According to PET-OMat-S+D3(BJ) (machine-learned potential), MnHg2S3 (I-4m2) has a bulk modulus of 57 GPa.